Calculated properties

PbSTe (P63mc), on the lattice of SnSTe by LDA -> density of states within about 0.2 eV of the Fermi level 0.745 states/eV per atom
YTiPt (P4/nmm) by rSCAN -> density of states within about 0.2 eV of the Fermi level 1.022 states/eV per atom
CoFe₂ (No. 139), under 8 GPa pressure by GGA-PBEsol -> density of states within about 0.2 eV of the Fermi level 0.606 states/eV per atom, mean Fermi velocity 4.210 10⁵ m/s, spin polarisation near the Fermi level -34.42 %, largest spin moment on one atom 2.577 μB
NaCl-type InP, (110) plane strained biaxially by -1% by SCAN -> density of states within about 0.2 eV of the Fermi level 0.499 states/eV per atom, mean Fermi velocity 7.240 10⁵ m/s
Hf2TaN3 (Immm) by HLE17 -> density of states within about 0.2 eV of the Fermi level 0.329 states/eV per atom
Al₃GaN₃As (No. 6), uniaxial strain ∥ [100]: -0.8% by LDA -> density of states within about 0.2 eV of the Fermi level 0.073 states/eV per atom, energy relative to the unstrained cell 0.669 meV/atom, uniaxial stress, positive in tension -1.936 GPa
Mg2NbPd3 (P4/mmm), +2% biaxial strain in the (100) plane, other dimensions held by vdW-DF -> density of states within about 0.2 eV of the Fermi level 0.469 states/eV per atom, mean in-plane stress, positive in tension 4.483 GPa
Sn₃TeS₂Se₃ (No. 156), at the lattice parameters of Pt₃TeS₂Se₃ by HSE06+D3(BJ) (remark: doubtful: it relaxed to a cell whose proportions differ from the given one's by over 8%) -> density of states within about 0.2 eV of the Fermi level 0.148 states/eV per atom
Zn3SSe2 (Immm) by GGA-PBEsol -> density of states within about 0.2 eV of the Fermi level 0.261 states/eV per atom
B2 CdY (No. 221) by BLYP -> density of states within about 0.2 eV of the Fermi level 1.200 states/eV per atom, mean Fermi velocity 2.975 10⁵ m/s, Drude plasma energy (mean over directions) 3.856 eV, resistivity times mean free path, ρλ (mean over directions) 12.37 10⁻¹⁶ Ω m²
HgNiRhCd (No. 216) by rSCAN -> density of states within about 0.2 eV of the Fermi level 0.286 states/eV per atom, mean Fermi velocity 6.323 10⁵ m/s
SnInAg (No. 186) by r²SCAN+rVV10 -> density of states within about 0.2 eV of the Fermi level 0.422 states/eV per atom